Simulation summary

compound	space group	system	theory	remark	result
MnNi5	Cmmm, No. 65	Al interstitial defect	r2SCAN	with one Ni atom pushed out of its site	voltage for one added Al atom -0.70 V; volume that one added Al atom takes up 22.7 Å³
Fe7Ni5	Cmmm, No. 65	Al interstitial defect	r2SCAN	with one Fe atom pushed out of its site	voltage for one added Al atom -0.84 V; volume that one added Al atom takes up 21.3 Å³
L12 Cu3Ag	Pm-3m, No. 221	Al interstitial defect	r2SCAN	-	voltage for one added Al atom -0.13 V; volume that one added Al atom takes up 20.5 Å³; change of the cell's net moment with one Al atom added 0.00 μB